Simulation summary

- L12 TiPt3 (Pm-3m): GGA-PBEsol density of states within about 0.4 eV of the Fermi level 0.748 states/eV per atom
- (10-10)-oriented CrIr2 surface (P-62m), 6.2 Å thick layer: BLYP (remark: doubtful: it includes the strain energy of another functional's geometry) surface energy 2.03 J/m²
- (110)-oriented TiTa surface (P4/mmm), 8.2 Å thick layer: r²SCAN work function 3.49 eV
- Mn2ZnC (P6_3/mmc): MS-PBEl density of states within about 0.4 eV of the Fermi level 0.423 states/eV per atom, spin polarisation near the Fermi level -36.52 %, largest spin moment on one atom 2.442 μB
- Pt4S3Se3Te2 (Cm), isolated sheet, layer count 1: LDA (remark: doubtful: the gap is so narrow that the bands may be crossed or inverted) calculated smallest direct gap 0.351 eV
- (001)-oriented NiFe surface (I4_1/amd), 12.4 Å thick layer: PET-OMat-S (machine-learned potential) surface energy 2.32 J/m²
- aluminium diboride (P6/mmm): vdW-DF3-opt2 volume 8.5 Å³ per atom
- orthorhombic MnAl6, Cd atom occupying a Mn lattice site, site fraction 1/6: GGA-PBEsol substitution energy 3.07 eV
- (001)-oriented NiVO4 surface (C2/m), 18.0 Å thick layer: GGA-PBEsol density of states within about 0.2 eV of the Fermi level 0.306 states/eV per atom, spin polarisation near the Fermi level 3.93 %, largest spin moment on one atom 0.840 μB
- HfPd2Cu (Pmmn), Ti substituting for Hf, 1 in 8: GGA-PBEsol substitution energy 0.49 eV
- TiTaMo2 (Cmcm), (001) surface, 6.7 Å film: r2SCAN+SOC (remark: doubtful: it includes the strain energy of another functional's geometry) surface energy 2.57 J/m²
- CuCo2Sn2 (Pmma), Al atom occupying a Sn lattice site (6-fold site), doped with 25% aluminum: LDA density of states within about 0.4 eV of the Fermi level 0.775 states/eV per atom, spin polarisation near the Fermi level -5.54 %, net spin moment of the cell 0.614 μB, largest spin moment on one atom 0.178 μB
- Al2PAs (I-42d), (110) surface, 5.9 Å film: HISS electron affinity 4.94 eV
- (10-10)-oriented CoNi3 surface (R-3m), 4.9 Å thick layer: HSE (remark: doubtful: the cells may be in different spin or electronic states, so their differences needn't come from the stated change) work function 4.18 eV
- Ti2Ni (Fd-3m), Mg atom occupying a Ti lattice site (14-fold site), site fraction 1/16: GGA-PBEsol substitution energy 0.26 eV
- Zr5TaSb2 (C2/c), Pb atom occupying a Sb lattice site, site fraction 1/8: r²SCAN density of states within about 0.4 eV of the Fermi level 0.795 states/eV per atom